[r2SCAN+rVV10] Cs2CeNp2S6 [C2/m]: electron DOS mass mde = 13 m_e, effective density of states in the conduction band at 300 K = 1.1e+21 per cm³, energy separation to the next conduction band of the same spin = 0.01 eV, hole density-of-states effective mass = 20 m_e, VB effective density of states at 300 K = 2.3e+21 per cm³, E(VB) − E(VB−1) in the spin channel of the valence-band maximum = 0.46 eV
[DFT-r2SCAN] LaVO4 [P21/c]: electron DOS mass mde = 13 m_e, effective density of states in the conduction band at 300 K = 1.2e+21 per cm³, splitting between the lowest and second-lowest conduction bands = 0.00 eV, hole effective mass mp* = 4.4 m_e, hole density-of-states effective mass = 4.2 m_e, VB effective density of states at 300 K = 2.2e+20 per cm³
[r2SCAN+rVV10] Ba2MgGa2As4 [No. 12]: electron DOS mass mde = 0.75 m_e, effective density of states in the conduction band at 300 K = 1.6e+19 per cm³, splitting between the lowest and second-lowest conduction bands = 0.60 eV, hole effective mass mp* = 0.59 m_e, hole density-of-states effective mass = 2.5 m_e, VB effective density of states at 300 K = 1e+20 per cm³
[r2SCAN+U] Na2CoPd2O6 [C2/m]: electron DOS mass mde = 3.1 m_e, effective density of states in the conduction band at 300 K = 1.4e+20 per cm³, energy separation to the next conduction band of the same spin = 0.10 eV, hole effective mass mp* = 13 m_e, hole density-of-states effective mass = 14 m_e, VB effective density of states at 300 K = 1.3e+21 per cm³
[r2SCAN+rVV10] CsHgBr3 [No. 152]: electron DOS mass mde = 0.50 m_e, effective density of states in the conduction band at 300 K = 9e+18 per cm³, splitting between the lowest and second-lowest conduction bands = 1.37 eV, hole effective mass mp* = 1.3 m_e, hole density-of-states effective mass = 2.3 m_e, VB effective density of states at 300 K = 9e+19 per cm³
[DFT-r2SCAN] lanthanum orthophosphate [No. 63]: electron DOS mass mde = 26 m_e, effective density of states in the conduction band at 300 K = 3.3e+21 per cm³, splitting between the lowest and second-lowest conduction bands = 0.00 eV, hole effective mass mp* = 3.4 m_e, hole density-of-states effective mass = 5.2 m_e, VB effective density of states at 300 K = 2.9e+20 per cm³
[DFT-r2SCAN] CaMg2AsP [No. 156]: electron DOS mass mde = 1.6 m_e, effective density of states in the conduction band at 300 K = 5.3e+19 per cm³, splitting between the lowest and second-lowest conduction bands = 1.20 eV, hole effective mass mp* = 0.52 m_e, hole density-of-states effective mass = 0.67 m_e, VB effective density of states at 300 K = 1.4e+19 per cm³
[r2SCAN+rVV10] CsRbNaSb [No. 164]: electron DOS mass mde = 0.18 m_e, effective density of states in the conduction band at 300 K = 2e+18 per cm³, splitting between the lowest and second-lowest conduction bands = 1.66 eV, hole effective mass mp* = 2.8 m_e, hole density-of-states effective mass = 5.2 m_e, VB effective density of states at 300 K = 2.9e+20 per cm³